Simulation summary

- ScPd₆Sb₂ in No. 12: r²SCAN shear modulus 28.8 GPa, Young's modulus 80.8 GPa, Poisson ratio 0.40, density 10.2 g/cm³, hydrostatic bulk modulus 138 GPa, universal anisotropy index 1.3